Computed values

| Crystal | Theory | Remark | Em of the Cu vacancy along [-111] [eV] | Em of the Cu vacancy along [2-57] [eV] | Em^SIA along [-111] for Cu [eV] | Em^SIA along [2-57] for Cu [eV] |
|---|---|---|---|---|---|---|
| Cu self-diffusion along the Σ13 (431)[-111] symmetric tilt grain boundary in fcc Cu | r2SCAN | this method missed its lab check | 0.95 | 0.95 | 1.00 | 1.00 |